Computed values

compound; space group; system; method; result
Co3Ge7; Im-3m; -; r2SCAN; "shear modulus 78 GPa; elastic modulus 198 GPa"
Zr6Co16As7; Fm-3m; -; a learned potential, quasi-harmonic to first order, on a structure that the potential relaxed and DFT didn't; "αL (directional avg., 300 K, ML potential) 10.6 10⁻⁶/K; average coefficient of linear thermal expansion between 300 and 1000 K from a machine-learned interatomic potential 11.3 10⁻⁶/K; Grüneisen γ (300 K, ML potential) 2.13; thermal pressure coefficient αK_T at 300 K (MLIP) 6.25 MPa/K; lattice thermal expansion coefficient (1/a)(da/dT) at 300 K with an ML potential 10.6 10⁻⁶/K; coefficient of thermal expansion in the b direction at 300 K calculated with a machine learning interatomic potential 10.6 10⁻⁶/K"
Mg3GaAlTe4; I-4m2; -; r2SCAN+rVV10; theoretical Kane energy at the minimum direct band gap 0.11 eV
MoFe2Si5; P-4n2; temperature: 300; Boltzmann equation in PET-MAD, on a structure that the potential relaxed and DFT didn't; "average κL at 300 K (MLIP, BTE) 2.07 W/m·K; MLIP-BTE lattice thermal conductivity κL in the best-conducting direction at 300 K 2.12 W/m·K; lowest principal lattice thermal conductivity (LTC) at 300 K from a phonon BTE calculation with a machine learning potential (MLP) 1.97 W/m·K; MLIP-based Boltzmann-transport lattice thermal conductivity anisotropy (highest/lowest direction) at 300 K 1.08; Tr(κL)/3 of the isotope-pure crystal at 300 K from the phonon Boltzmann equation with an ML interatomic potential 2.08 W/m·K; mean ratio of phonon linewidth to phonon frequency at 300 K from the Boltzmann equation with MLIP force constants 3.00 %"
W2IrB2; Pnnm; -; r2SCAN; average volume per atom 11 Å3/atom
Ca2PdSi; P21/m; (10-1) surface; r2SCAN; vacuum work function 1.9 eV
Y4AuAl12; Im-3m; -; r2SCAN; "ρ 4.49 g/cm³; E_hull (compound itself excluded from the hull) 20 meV/atom; energy of cohesion 4.21 eV per atom; electronic density of states at the Fermi level N(EF) 0.31 per eV per atom"
CaWN2; P21/m; -; r2SCAN; "r²SCAN fraction of the positive part of CTE(300 K) compensated by modes with γi < 0 0.00 %; mean linear thermal expansion coefficient at 300 K within the full quasi-harmonic approximation (r2SCAN) 7.5 10⁻⁶/K"